hexagonal KCuP (P-6m2, No. 187) by r2SCAN meta-GGA -> theoretical bandgap energy 0.00 eV
Cs3Sn2Br9 (P63mc) by r²SCAN+rVV10 -> theoretical bandgap energy 0.53 eV
trigonal ordered PbMg0.5Zn0.5Te2 (P3m1, No. 156) by r²SCAN+rVV10 -> V/N 33.3 Å³ per atom
tetragonal TiIr (P4/mmm, No. 123) by r2SCAN meta-GGA -> mean Ir 4f7/2 core-level shift due to screening 0.14 eV
rhombohedral Y2MgCBr4 (R-3m, No. 166) by r²SCAN+rVV10 -> V/N 24.6 Å³ per atom
monoclinic P5S (Pm, No. 6) by HSE06 hybrid DFT -> theoretical bandgap energy 1.14 eV
LiPt2Zn (Fm-3m) by DFT (PBEsol) -> theoretical bandgap energy 0.00 eV
orthorhombic KHgScTe3 (Cmcm, No. 63) by r2SCAN meta-GGA -> electronic part of the relative permittivity (ε_el) 8.21, wavenumber of the softest optical phonon 29 cm^-1, highest zone-centre phonon wavenumber with the longitudinal-optical (LO) correction 227 cm^-1, refractive index for light polarised along the slowest principal axis 3.16, largest principal Born effective charge of Sc 5.04 e
cubic NaPdTe (F-43m, No. 216) by anisotropic Eliashberg theory in r²SCAN -> anisotropic Migdal–Eliashberg critical temperature T_c calculated with r²SCAN 1.1 K
cubic HoPd2Pb (Fm-3m, No. 225) by PBEsol, at 300 K with vibrations -> atomic volume at room temperature with phonon contributions (PBEsol) 19.60 Å³ per atom
N-phase NaNbO3 by the Bethe-Salpeter equation (on r²SCAN's bands) -> BSE binding energy of the lowest singlet exciton 0.662 eV, energy of the first non-dark singlet exciton relative to the lowest singlet 196 meV, exciton singlet–triplet splitting 155.0 meV
cubic Nb7Ru (Im-3m, No. 229) by DFT (PBE) -> magnetic moment 0.00 μB/atom
trigonal LaGePO6 (P312, No. 149), temperature: 300, grain: 20 by Boltzmann equation in PET-MAD, on a structure that the potential relaxed and DFT didn't -> κ_C/(κ_P + κ_C) at room temperature (phonon BTE, ML potential) 3 %, relative contribution of four-phonon processes to the scattering of heat-carrying modes at room temperature, from the Boltzmann transport equation with a machine-learned potential 4 %, κ-weighted median phonon MFP (MLIP, BTE, 300 K) 20.9 nm, κ_l,avg (grain size 20 nm, 300 K, MLIP-BTE) 4.35 W/mK
hexagonal SrNi3Ge2 (P6_3/mmc, No. 194) by DFT-LDA -> V/N 15.7 Å³ per atom
orthorhombic KLiCoH5 (Amm2, No. 38) by HSE06 hybrid DFT -> theoretical bandgap energy 3.19 eV
trigonal SrSnS2 (P3_1, No. 144) by r²SCAN+rVV10 -> theoretical direct gap E_g^dir 1.33 eV
monoclinic Sr3Pb5TeBr14 (Pm, No. 6) by HSE06+D3 -> formation energy from the elements -1.46 eV per atom
trigonal Pd2AuTe3Se3 (P31m, No. 157) by r²SCAN+rVV10 -> formation energy from the elements -0.23 eV per atom
orthorhombic ThZrCo2Ge4 (Immm, No. 71) by r2SCAN meta-GGA -> r.m.s. velocity on the Fermi surface 3.31 10⁵ m/s, largest plasma frequency divided by the smallest 1.50
monoclinic (NO2)PF6 (C2/m, No. 12) by optB86b-vdW -> formation energy from the elements -1.90 eV per atom
tetragonal MgIn2Te4 (I-42m, No. 121), start: r²SCAN by G0W0@r²SCAN -> minimum direct band gap E_g (G0W0 on r2SCAN) 1.71 eV, energy of the minimum direct gap above E_g in r²SCAN-based G₀W₀ 0.00 eV
hexagonal BaPdBi (P6_3/mmc, No. 194) by DFT (PBEsol) -> room-temperature resistivity 73.1 uOhm cm
monoclinic MoSe2 (C2/m, No. 12) by r²SCAN+rVV10 -> formation energy from the elements -0.64 eV per atom; vs measured: MoSe2 (P63/mmc): formation enthalpy -234.4 kJ/mol (298 K, fluorine combustion calorimetry)
hexagonal NiIr5 (P-6m2, No. 187) by r²SCAN+rVV10 -> ρ 20.80 g cm⁻³, crystal binding energy relative to isolated atoms 7.11 eV per atom, DOS at E_F 0.893 per eV per atom
orthorhombic LiScS2 (Cmmm, No. 65) by r2SCAN meta-GGA (remark: without LO-TO splitting) -> highest optical phonon frequency at Γ 312 cm^-1
NaCl-type SnSe by HSE06 hybrid DFT -> theoretical bandgap energy 0.00 eV; vs measured: SnSe (orthorhombic distorted rock salt): band gap 0.9 eV (300 K, indirect)
cubic InSn7 (P-43m, No. 215) by r2SCAN meta-GGA -> formation energy from the elements 0.03 eV per atom
wurtzite-stannite Cu2HgSiSe4 by r2SCAN meta-GGA -> ρ 6.19 g cm⁻³, formation energy with respect to competing phases -3 meV atom⁻¹, crystal binding energy relative to isolated atoms 3.23 eV per atom; vs measured: density 6.248 g/cm³ (wurtz-stannite, 300 K, X-ray)
tetragonal La3V2N6 (I4/mmm, No. 139) by phonons alone in r²SCAN, at 300 K -> electron mean free path λ (300 K) 4.8 nm
Pt2Al3 (P-3m1) by r2SCAN meta-GGA -> theoretical bandgap energy 0.00 eV
monoclinic BaI4 (P2_1, No. 4) by r²SCAN with spin-orbit coupling -> VBM spin splitting (r2SCAN) 105 meV, r²SCAN spin-splitting energy ΔE at the CBM 24 meV, ΔE_valley (VBM, r2SCAN) 105 meV
As2SeS2 (Pna21) by r²SCAN+D4 -> formation energy from the elements -0.16 eV per atom